DFT results

ordered AlP0.5As0.5 (C2/m)
functional: PBEsol
incompressibility: 72 GPa

Y2BiSbO8 (Cmmm)
functional: r2SCAN
incompressibility: 161 GPa

Sc3Ir3Rh3AlGa2 (Imm2)
functional: PBEsol
incompressibility: 198 GPa

TaW2MoCo2 intermetallic (Fmm2)
functional: SevenNet-l3i5 (machine-learned potential)
incompressibility: 264 GPa